Calculations on a PdZn3(100) slab (I4/mmm, #139) (d_slab = 3.7 Å) with r²SCAN+SOC (remark: doubtful) yield a N(E) within ~0.2 eV of E_F of 0.370 states/eV per atom.

With r²SCAN+SOC, we obtain for a LaCuGa(10-10) slab (P-62m, #189) (d_slab = 6.1 Å) a N(E) within ~0.2 eV of E_F of 0.817 states/eV per atom.

Calculations on a CoNi2Au3Sn6(100) slab (C2/m, #12) (d_slab = 12.7 Å) with HSE03 yield a N(E) within ~0.2 eV of E_F of 0.469 states/eV per atom.

With r²SCAN, we obtain for the (111) facet of cesium hexabromotungstate(IV) (Cs2WBr6) (Fm-3m, #225) (d_slab = 18.3 Å) a N(E) within ~0.2 eV of E_F of 1.432 states/eV per atom.

Calculations on MnRhCoZn (F-43m, #216) with r²SCAN yield a N(E) within ~0.2 eV of E_F of 0.919 states/eV per atom, a Fermi velocity averaged over the Fermi surface of 2.370 10⁵ m/s, a spin polarization around the Fermi energy of -49.65 % and a maximum spin magnetic moment on a single atom of 3.638 Bohr magnetons.

With mBEEF, we obtain for a thin film exposing the (100) face of MgAg2Cu (thickness ≈ 10 Å, indexed as {110} in the underlying tetragonal cell) a N(E) within ~0.2 eV of E_F of 0.332 states/eV per atom.

Calculations on Ta2AuAl (P4/mmm) with GGA-PBEsol yield a N(E) within ~0.2 eV of E_F of 0.534 states/eV per atom, a Fermi velocity averaged over the Fermi surface of 4.192 10⁵ m/s, a G_H of 78.37 GPa, an E_Hill of 206.8 GPa, a C11 of 340.8 GPa and a C12 of 90.87 GPa.

Calculations on a Hf4FeSi(101) slab (P4/mcc, #124) (d_slab = 4.1 Å) with GGA-PBEsol yield a N(E) within ~0.2 eV of E_F of 1.136 states/eV per atom.

Calculations on a Ta3Nb2Fe(100) slab (Cmmm, #65) (d_slab = 9.0 Å) with HSE yield a N(E) within ~0.2 eV of E_F of 0.760 states/eV per atom, a spin polarization around the Fermi energy of 8.35 % and a maximum spin magnetic moment on a single atom of 3.010 Bohr magnetons.

With GGA-PBEsol, we obtain for the (100) surface of InAl8 (I4/mmm) (17.6 Å film) a N(E) within ~0.2 eV of E_F of 0.418 states/eV per atom.

Calculations on a BaCuGa3(100) slab (I4mm, #107) (d_slab = 8.8 Å) with GGA-PBEsol (remark: doubtful) yield a N(E) within ~0.2 eV of E_F of 0.641 states/eV per atom.

Calculations on a HfTi2Ga2(100) slab (P4/mbm, #127) (d_slab = 7.2 Å) with GGA-PBEsol yield a N(E) within ~0.2 eV of E_F of 1.248 states/eV per atom.